Calculated properties

[PBEsol] Ti2AsSe (P-6m2): calculated VBM–CBM gap = 0.00 eV
[PBEsol] CaMgPd₂H₆ (R32, #155): net magnetic moment μ = 0.00 μB per atom